Calculated properties

Formula  Symmetry  System  Theory  Remark  Result
monoclinic Ba3LaS4  #13  v_Ba^0 (site 2 of 3), 32-atom cell, from the pure elements  r2SCAN+SOC  doubtful: it includes the strain energy of another functional's geometry  formation energy 2.26 eV
tetragonal PdNiSn4  #123  (101) face, 11.0 Å film  HSE06  -  density of states within about 0.2 eV of the Fermi level 0.417 states/eV per atom
monoclinic AgInSn  #10  -  HSE06  -  density of states within about 0.4 eV of the Fermi level 0.315 states/eV per atom
L21 ScAg2In  -  -  HSE06  -  density of states within about 0.4 eV of the Fermi level 0.310 states/eV per atom
tetragonal RbTlClBr  #123  -  vdW-DF  -  calculated widest gap near the Fermi level 3.030 eV; calculated gap between filled and empty levels 3.030 eV
rhombohedral AcFePb2O6  #146  -  r2SCAN  -  largest spin moment on one atom 4.034 μB
monoclinic Ge5Si11  #8  v_Ge^0 (site 4 of 5), 32-atom cell, Ge-rich  AM05  doubtful: it includes the strain energy of another functional's geometry  formation energy 2.72 eV
TiSnSe4  P-3m1  Ta substituting for Ti, 1 in 6  LDA  doubtful: it includes the strain energy of another functional's geometry  substitution energy 0.97 eV
Ta2V3Mo  R-3m  neutral Mo-on-V antisite, 24-atom cell  PBEsol  -  density of states within about 0.4 eV of the Fermi level 0.627 states/eV per atom
monoclinic HgZnSTe  #3  Sb_Te (next to 1 Hg and 3 Zn), 1 in 6  HSE06+D3(BJ)  doubtful: it includes the strain energy of another functional's geometry  substitution energy 1.72 eV
rhombohedral Co3RhTe4Br4  #160  -  r2SCAN+rVV10  -  elastic constant C44 8.00 GPa; energy of mixing from CoTeBr and RhTeBr in the R3m structure 5.732 meV/atom; Poisson's ratio (Hill average) 0.270
trigonal In3PSb2  #164  (11-20) face, 4.0 Å film  r2SCAN  doubtful: it includes the strain energy of another functional's geometry  surface energy 0.27 J/m²
Sr3SiO  Pnma  (001) surface, 10.6 Å film  r2SCAN  -  electron affinity 1.61 eV
rhombohedral BaPb2C2O6F2  #166  ultrathin sheet, 1 layer  BEEF-vdW  -  calculated band gap 3.56 eV
trigonal TeP2O6F2  #147  v_F^0, 33-atom cell  HSE06+D3(BJ)  -  calculated widest gap near the Fermi level 2.417 eV; calculated gap between filled and empty levels 2.417 eV; net spin moment of the cell 1 μB; largest spin moment on one atom 0.279 μB
MgLa2Ni4Ge3  P-4m2  neutral Ge vacancy (4-fold site), 30-atom cell  HISS  -  density of states within about 0.4 eV of the Fermi level 0.502 states/eV per atom
Y3Ag2Ga  C2/m  -  HSE06  -  volume 23.8 Å³ per atom
Nb3Ru  -  (010)-cut slab, about 9 Å thick ({110} on the underlying cubic axes), with Ta for the outermost Nb  r2SCAN  -  calculated band gap 0.00 eV
monoclinic Y3In3SeS5  #8  -  r2SCAN  doubtful: this method may have relaxed the cell to another structure than the given one  calculated band gap 1.55 eV
orthorhombic Ta2Mo4BC3  #38  -  PBEsol  -  volume 11.3 Å³ per atom
orthorhombic Ti2Ni3Si4  #64  -  BEEF-vdW  doubtful: it includes the strain energy of another functional's geometry  formation energy -0.66 eV per atom
CoCr2Te4  -  (001)-cut slab, about 12 Å thick (on the ordered crystal's own axes), with S for the outermost Te  PBEsol  -  calculated band gap 0.00 eV
monoclinic SnGeSe2  #14  Ge_Se^0 (next to 2 Ge and 1 Sn), 32-atom cell, from the pure elements  rVV10  -  formation energy 2.11 eV
tetragonal Sc5In4Ga  #123  Sc_Ga^0, 40-atom cell  r2SCAN+SOC  -  density of states within about 0.4 eV of the Fermi level 0.847 states/eV per atom
tetragonal FrAuCl3  #139  Zn_Au (4-fold site), 1 in 8  r2SCAN  -  lattice constant a 7.528 Å; lattice constant c 10.91 Å; mean distance from the doped site to its 4 nearest neighbours 2.339 Å; change in volume per atom -2.443 %
cubic ScZrRuCo  #216  -  HSE06  -  calculated band gap 0.00 eV
rhombohedral V3Mo2  #166  (11-20) face, 6.3 Å film  r2SCAN  -  mean distance to the nearest neighbour 2.555 Å; distance between the film's outermost nuclei 4.221 Å; shortest distance between two atoms 2.540 Å
LiGeBiTe3  P3m1  Sn substituting for Bi, 1 in 4  HSE06  doubtful: it includes the strain energy of another functional's geometry  substitution energy 0.35 eV
2H-tungsten diselenide  -  Co_W, 1 in 8  LDA  doubtful: the moment doesn't fit the electron count, so bands are partly filled on this k-mesh  net spin moment of the cell 1.75 μB; largest spin moment on one atom 1.165 μB
VOF2  Cc  -  HISS  -  calculated gap between filled and empty levels 4.712 eV; largest spin moment on one atom 0.805 μB
orthorhombic Zr3Ni4Ge4  #71  -  r2SCAN  -  formation energy -0.77 eV per atom
tetragonal AgCuHgSiS4  #82  (100) face, 5.5 Å film  LDA  doubtful: it includes the strain energy of another functional's geometry  surface energy 0.69 J/m²